We ran r²SCAN with half a core hole on an O atom (neighbours Ga at 1.87 Å (which has 4 O), Zn at 1.89 Å (4 O), In at 2.24 Å (5 O), In at 2.55 Å (5 O)) in amorphous In-Ga-Zn-O (In:Ga:Zn = 10:1:1) (melt-quench model no. 7, without defects, 1 eV smearing, energy calibration from the experimental ZnO peak position) (remark: such values missed their lab check; a learned potential made the glass) and found that its oxygen K-edge photoabsorption onset (defined by σ reaching 0.25 Mb) is 531.96 eV, its intensity-weighted mean energy of the O K-edge absorption (528–548 eV) is 538.81 eV, its O K-edge XANES peak energy (peak 1 of 3) is 533.9 eV, its O K-edge absorption peak energy (2nd of 3 peaks) is 537.7 eV and its O K-edge absorption peak energy (3rd of 3 peaks) is 544.2 eV.
We ran LAK with a full core hole on r²SCAN geometries on an O atom (neighbours Ga at 1.91 Å (which has 5 O), Zn at 1.97 Å (4 O), Ga at 1.98 Å (4 O), In at 2.23 Å (6 O); 2.34 Å from the defect) at an O vacancy (charge 0; the missing O was bonded to 1 In, 2 Ga and 1 Zn; nearest metals In at 1.6 Å, Ga at 1.6 Å, Ga at 2.7 Å, Zn at 3.1 Å and Ga at 3.2 Å) in amorphous In-Ga-Zn-O (In:Ga:Zn = 3:2:1) (spectral broadening 1 eV, measured ZnO peak used as the energy calibration standard) (remark: such values missed their lab check; a learned potential made the glass; the structure isn't a minimum in HSE06) and found that its oxygen K-edge photoabsorption onset (defined by σ reaching 0.25 Mb) is 532.34 eV, its intensity-weighted mean energy of the O K-edge absorption (528–548 eV) is 538.79 eV, its O K-edge XANES peak energy (peak 1 of 3) is 534.8 eV, its O K-edge absorption peak energy (2nd of 3 peaks) is 537.6 eV and its O K-edge absorption peak energy (3rd of 3 peaks) is 540.1 eV.